Formula; System; Theory; Remark; Oxygen-17 hyperfine interaction tensor eigenvalue closest to zero [MHz]; ¹⁷O A-tensor eigenvalue of intermediate magnitude [MHz]; ¹⁷O HFC principal value Aii (greatest in magnitude) [MHz]; Core-polarisation term of the isotropic ¹⁷O HFCC [MHz]
α-quartz silica; fluorine–vacancy complex (F_O–v_Si), charge -2, spin 1/2, about C1 symmetry, nucleus: O with 1 Si at 1.58 Å, 2.29 Å from the atom with the most spin; HSE06 hybrid DFT; HSE06, which gave the structure, may spread the hole too far; -70.9; -71.6; -219; 40.7
monoclinic hafnium oxide; manganese incorporated on the hafnium sublattice (Mn_Hf), charge -2, spin 5/2, about C1 symmetry, nucleus: O with 3 Hf at 2.09 to 2.15 Å and 1 Mn at 2.44 Å, 2.44 Å from the atom with the most spin; HSE06 hybrid DFT; -; -3.61; -3.78; -6.98; 0.49